Calculated properties

## amorphous InGaZnO4 of low density (4.75 g/cm³), Ga atom (bonded to 4 O; 3.88 Å from the defect) at an O vacancy (charge 0; the missing O was bonded to 2 In and 1 Ga; nearest metals Ga at 1.4 Å, In at 1.7 Å, In at 2.3 Å, Ga at 3.3 Å and Zn at 3.8 Å)
HSE06 on r2SCAN geometries results
remark: such values missed their lab check; a learned potential made the glass; the sign means little, as η is near 1
⁷¹Ga quadrupole coupling constant (C_Q): 23.3 MHz